Computed values

cubic rubidium cobalt fluoride (#221) by PBEsol+U+V (U and V by linear response) => largest atomic magnetic moment from PBEsol+U+V 2.63 Bohr magnetons
hexagonal sodium niobium boride (Na2Nb3B14) (#191) by DFT-PBE => volume per atom 9.2 Å³/atom